{"formula": "am-HfO2 with a surface OH concentration of 6.7 per nm²", "case": "surface Hf atom (bonded to 6 O, and to Cl of the adsorbate; 1.3 Å below the adsorbate-free surface's top heavy atom) beside reacted SiMe2Cl2 (split into C2H6ClSi (on O) and Cl (on Hf)), adsorbed at an areal density of 0.84/nm²", "xc": "r2SCAN ΔSCF on r2SCAN+rVV10 geometries", "remark": "its lab check passed, but had no case like this; one small patch, and a learned potential made the glass; other products may be lower; less sure for a transition metal in a compound", "Hf 4f7/2 chemical shift referenced to the substrate's own Hf 4f7/2 line [eV]": 0.89, "initial-state component of the Hf 4f7/2 binding energy shift with respect to the substrate line [eV]": 0.70, "final-state (screening) contribution to the Hf 4f7/2 binding energy shift from the substrate line [eV]": 0.19}